- clean Si(100)-p(2×2) buckled-dimer surface after addition of 10.2 Cl atoms per nm², recoil ejection of SiCl3 from the surface, entire SiCl3 fragment knocked perpendicularly away from the surface, initially held by 1 Si–Si bond with its Si atom 1.03 Å lower than the highest atom, lateral cell area 1.18 nm², 0 K: r2SCAN length of its Si-Si bond to the surface (before the kick) 2.38 Å, mean Si-Cl bond length within the group (before the kick) 2.04 Å, total Bader charge of the group (before the kick) -0.08 e